First-principles data

HSE06 run on cubic Si4GeSn3 (space group P-43m, no. 215) finished: E_form = 0.1 eV/atom
MACE-MPA-0 (machine-learned potential) run on trigonal Ga5B3N6As2 (space group P3m1, no. 156) finished: E_form = -0.2 eV/atom
HSE06 run on tetragonal W2InSi3 (space group P4mm, no. 99) (remark: doubtful: it includes the strain energy of another functional's geometry) finished: E_form = 0.0 eV/atom
PET-OMat-S (machine-learned potential) run on trigonal NbMoSi2 (space group P3m1, no. 156) finished: E_form = -0.3 eV/atom
PBEsol+SOC run on Hf2ZrAl6 (space group P6/mmm) (remark: doubtful: it includes the strain energy of another functional's geometry) finished: E_form = -0.4 eV/atom
mBEEF run on monoclinic CrCoNi3 (space group Cm, no. 8) (remark: doubtful: it includes the strain energy of another functional's geometry) finished: E_form = 0.1 eV/atom
r²SCAN run on AuNi2Si (space group I4/mcm) finished: E_form = -0.2 eV/atom
r²SCAN run on Mo4N3 (space group R-3m) finished: E_form = -0.2 eV/atom